Computed values

Pt5In2Ga [Pbam] / r2SCAN+rVV10 (remark: doubtful: it includes the strain energy of another functional's geometry) / mixing enthalpy with respect to Pbam Pt₅Ga₃ and Pbam Pt₅In₃ -6.805 meV/atom